Calculated properties

r2SCAN predicts that the Rh-Pt compound RhPt4 in R-3m has a log moment slope with log volume of 3.80 and a hydrostatic bulk modulus of 258 GPa.